Calculated properties

According to DFT-r2SCAN, Zr2TcIn [P4/mmm] has a density of 8.23 g/cc, an E_hull (compound itself excluded from the hull) of -8 meV per atom, an energy of cohesion of 5.47 eV/atom and a DOS at the Fermi level of 0.26 per eV per atom.

According to DFT-r2SCAN, Tm3Y2Pt4 [P2_1/c] has a density of 12.11 g/cc, an E_hull (compound itself excluded from the hull) of -14 meV per atom and a DOS at the Fermi level of 0.66 per eV per atom.

At the r2SCAN+rVV10 level, stannite Cu2CdSiTe4 shows a density of 5.86 g/cc, an E_hull (compound itself excluded from the hull) of 8 meV per atom and an energy of cohesion of 3.26 eV/atom. In experiments on it, the density is 5.8811 g/cm³ (tetragonal, calculated from X-ray cell).

According to DFT-PBEsol, Cu13Ge2 [P-1] has a density of 9.10 g/cc, an E_hull (compound itself excluded from the hull) of 14 meV per atom and a DOS at the Fermi level of 0.28 per eV per atom.

According to DFT-r2SCAN, ThMg16Al12 [I-43m] has a density of 2.70 g/cc, an E_hull (compound itself excluded from the hull) of 15 meV per atom, an energy of cohesion of 2.69 eV/atom and a DOS at the Fermi level of 0.42 per eV per atom.

According to DFT-r2SCAN, Y3Ru2Au [P4/mmm] has a density of 8.90 g/cc, an E_hull (compound itself excluded from the hull) of 0 meV per atom, an energy of cohesion of 5.28 eV/atom and a DOS at the Fermi level of 0.49 per eV per atom.

According to DFT-r2SCAN, MgZn2O3 [Immm] has a density of 5.33 g/cc, an E_hull (compound itself excluded from the hull) of 364 meV per atom and an energy of cohesion of 3.90 eV/atom.

According to r2SCAN+rVV10, In24IrAs7Se48 [P1] has a density of 5.53 g/cc, an E_hull (compound itself excluded from the hull) of 49 meV per atom and an energy of cohesion of 3.28 eV/atom.

According to DFT-r2SCAN, Nb3Mo2Ru [P4/mmm] has a density of 9.64 g/cc, an E_hull (compound itself excluded from the hull) of 23 meV per atom, an energy of cohesion of 6.36 eV/atom and a DOS at the Fermi level of 0.75 per eV per atom.

According to DFT-r2SCAN, Ta4Nb3W [P4/mmm] has a density of 13.91 g/cc, an E_hull (compound itself excluded from the hull) of 18 meV per atom, an energy of cohesion of 7.40 eV/atom and a DOS at the Fermi level of 1.17 per eV per atom.

According to DFT-r2SCAN, HfNiAu [Pnma] has a density of 14.81 g/cc, an E_hull (compound itself excluded from the hull) of 85 meV per atom, an energy of cohesion of 5.30 eV/atom and a DOS at the Fermi level of 0.49 per eV per atom.

At the DFT-r2SCAN level, Ag24Mg7CrF48 [P-1] shows a density of 5.84 g/cc, an E_hull (compound itself excluded from the hull) of 28 meV per atom, an energy of cohesion of 3.57 eV/atom and a DOS at the Fermi level of 0.22 per eV per atom.

According to DFT-r2SCAN, Sr7HoAl16Si16O64 [P-3] has a density of 3.17 g/cc, an E_hull (compound itself excluded from the hull) of 38 meV per atom and a DOS at the Fermi level of 0.10 per eV per atom.

According to DFT-r2SCAN, CaYO2(O2) [Cm] has a density of 3.84 g/cc, an E_hull (compound itself excluded from the hull) of 104 meV per atom and an energy of cohesion of 5.52 eV/atom.

According to DFT-r2SCAN, ZrTiZnN [P6_3mc] has a density of 6.18 g/cc, an E_hull (compound itself excluded from the hull) of 160 meV per atom, an energy of cohesion of 5.21 eV/atom and a DOS at the Fermi level of 0.45 per eV per atom.

At the r2SCAN+rVV10 level, NaSbTe2 [R-3m] shows a density of 5.33 g/cc, an E_hull (compound itself excluded from the hull) of -30 meV per atom and an energy of cohesion of 2.75 eV/atom. Measurements on NaSbTe2 (cubic, Fm-3m) find a density of 5.24 g/cm³ (X-ray density, metastable, quenched).

According to r2SCAN+rVV10, Bi5Zr2O12 [C2/m] has a density of 8.20 g/cc, an E_hull (compound itself excluded from the hull) of 101 meV per atom, an energy of cohesion of 5.09 eV/atom and a DOS at the Fermi level of 0.09 per eV per atom.

At the r2SCAN+rVV10 level, CuGaTeS [Cc] shows a density of 5.45 g/cc, an E_hull (compound itself excluded from the hull) of 37 meV per atom and an energy of cohesion of 3.67 eV/atom.

According to DFT-PBEsol, Ti2SiC [P6_3/mmc] has a density of 4.48 g/cc, an E_hull (compound itself excluded from the hull) of 15 meV per atom and a DOS at the Fermi level of 0.38 per eV per atom.

According to DFT-r2SCAN, MnCo3 [Pmmn] has a density of 8.27 g/cc, an E_hull (compound itself excluded from the hull) of 181 meV per atom, an energy of cohesion of 4.28 eV/atom and a DOS at the Fermi level of 0.86 per eV per atom.

According to DFT-r2SCAN, KSbO2 [C2/c] has a density of 4.27 g/cc, an E_hull (compound itself excluded from the hull) of -38 meV per atom and an energy of cohesion of 3.90 eV/atom.

According to r2SCAN+rVV10, Bi2Mg4O9 [P-3c1] has a density of 6.41 g/cc, an E_hull (compound itself excluded from the hull) of -8 meV per atom and an energy of cohesion of 4.63 eV/atom.

According to DFT-r2SCAN, YIn3Se6 [R3] has a density of 5.65 g/cc, an E_hull (compound itself excluded from the hull) of 68 meV per atom and an energy of cohesion of 3.65 eV/atom.

According to DFT-r2SCAN, Mn3FeAl4 [P4/mmm] has a density of 5.01 g/cc, an E_hull (compound itself excluded from the hull) of 14 meV per atom, an energy of cohesion of 3.89 eV/atom and a DOS at the Fermi level of 0.48 per eV per atom.

According to DFT-r2SCAN, Hf2AlSi2 [P4/mbm] has a density of 8.80 g/cc, an E_hull (compound itself excluded from the hull) of 115 meV per atom, an energy of cohesion of 5.70 eV/atom and a DOS at the Fermi level of 0.62 per eV per atom.

According to DFT-r2SCAN, HfNbO4 [C2/m] has a density of 7.63 g/cc, an E_hull (compound itself excluded from the hull) of 68 meV per atom and an energy of cohesion of 7.26 eV/atom.

At the DFT-r2SCAN level, ScSbSe [P4/nmm] shows a density of 5.59 g/cc, an E_hull (compound itself excluded from the hull) of 103 meV per atom, an energy of cohesion of 4.27 eV/atom and a DOS at the Fermi level of 0.42 per eV per atom.

According to r2SCAN+rVV10, SrBe3O4 [P-62c] has a density of 3.67 g/cc, an E_hull (compound itself excluded from the hull) of -4 meV per atom and an energy of cohesion of 6.16 eV/atom.

At the DFT-r2SCAN level, Mg2ZnP2 [P3m1] shows a density of 3.19 g/cc, an E_hull (compound itself excluded from the hull) of 15 meV per atom and an energy of cohesion of 2.97 eV/atom.

At the r2SCAN+rVV10 level, GaAs shows a density of 5.33 g/cc, an E_hull (compound itself excluded from the hull) of -437 meV per atom and an energy of cohesion of 3.48 eV/atom. In experiments on it, the density is 5.316 g/cm³ (zincblende, 300 K) and the cohesive energy is 146 kcal/mol (ZnS type, atomization enthalpy at 298 K, thermochemical cycle).

At the DFT-r2SCAN level, CoSn-type PtTl shows a density of 15.12 g/cc and a DOS at the Fermi level of 0.288 per eV per atom.

At the r2SCAN+rVV10 level, Ag8Hg3Ge4MoTe8S8 [P1] shows a density of 6.10 g/cc, an E_hull (compound itself excluded from the hull) of 141 meV per atom, an energy of cohesion of 3.08 eV/atom and a DOS at the Fermi level of 0.08 per eV per atom.